Simulation summary

r2SCAN meta-GGA gives RuV3 (Cmcm) a mean Bader charge on vanadium atoms of 0.54 e and a mean Bader charge on ruthenium atoms of -1.62 e.